Simulation summary

1. CuAuSn [I4/mmm], +1.5% biaxial strain in the (001) plane, other dimensions held: PBEsol min. optical phonon freq. at Γ (imag. as negative) 21.56 cm^-1
2. CdO (cadmium(II) oxide) [Fm-3m], -2.25% biaxial strain in the (110) plane, other dimensions held: HSE06 min. optical phonon freq. at Γ (imag. as negative) 271.9 cm^-1
3. α′-Ag3In [Pm-3m], +3.6% shear strain between [110] and [001]: r²SCAN min. optical phonon freq. at Γ (imag. as negative) 87.29 cm^-1
4. W2IrCu [I4/mmm]: r²SCAN min. optical phonon freq. at Γ (imag. as negative) 93.49 cm^-1